{"compound": "Al(acac)I2* → AlI2* + acac* (acac = acetylacetonate) over the Al termination of Ni2Al3(10-11)", "system": "acac: acetylacetonate", "method": "harmonic transition-state theory on rev-vdW-DF2", "remark": "this method missed its lab check on barriers; DFT didn't follow the whole path", "log10 of the forward rate constant in s⁻¹ (200 °C)": 6.3, "log10 of the forward rate constant in s⁻¹ (300 °C)": 7.6, "log10 of the forward rate constant in s⁻¹ (400 °C)": 8.4, "log10 of the backward rate constant in s⁻¹ (300 °C, per site at unit coverages)": 7.6, "log10 of the reaction probability per collision from the gas (300 °C)": 0.0}
{"compound": "unfunctionalized (10-10) face of ZnO in the wurtzite structure", "system": "W atom (in F5W; bonded to 5 F, and to O of the surface) of the adsorbed product of the step WF6 → WF5* + F*, adsorbed at a surface density of 0.75 × 10¹⁴ per cm²", "method": "PBEsol ΔSCF on r2SCAN+rVV10 geometries", "remark": "not checked against measurements; the product may have lower forms; less sure, as electrons probably drifted into a level that the hole pulls down; less sure for a transition metal in a compound", "core-level W 4f7/2 binding-energy shift (relative to W bonded to 6 F in gaseous WF6) [eV]": -3.94}